Task: estimate the AM05 result for ordered Zr0.75Ti0.25O2 (No. 215) ((001)-plane biaxial strain: +0.8%).
Answer: volume 11 Å³ per atom

Q: What does DFT-r2SCAN give for ordered Ge0.5Si0.5C (No. 115) ((001)-plane biaxial strain: +2.4%)?
A: The energy relative to the unstrained cell is 15.78 meV/atom and the mean in-plane stress, positive in tension is 9.275 GPa.

Q: What does SevenNet-l3i5 (machine-learned potential) give for AuCaBaP (No. 216)?
A: The lowest optical phonon at the zone centre (negative if imaginary) is 55.95 cm⁻¹.

Task: estimate the DFT-HSE06 result for Al3Cd2Sr (No. 191) (remark: doubtful: it includes the strain energy of another functional's geometry).
Answer: formation energy -0.1 eV per atom

Q: What does DFT-HSE06 give for In2Cu2SeSTe2 (No. 5)?
A: The computed band gap is 0.9 eV.

Q: What does DFT-HSE06 give for La2AsTe (No. 123) (cell parameters taken from La2AsSe)?
A: The lowest optical phonon at the zone centre (negative if imaginary) is 64.71 cm⁻¹.

Task: estimate the DFT (LDA) result for V4SiTe8 (No. 216) (remark: doubtful: the run may have ended in a false, metastable or unconverged electronic or spin state).
Answer: net magnetic moment 0.2 μB per atom

Task: estimate the DFT-PBEsol result for Mn8CN (No. 225) (remark: doubtful; without LO-TO splitting).
Answer: highest zone-center phonon frequency 764 cm⁻¹